First-principles data

zinc-blende gallium antimonide (F-43m), B dopant on a Sb site, charge -2 by HSE -> direction-independent on-site spring constant k of boron 11.8 eV/Å²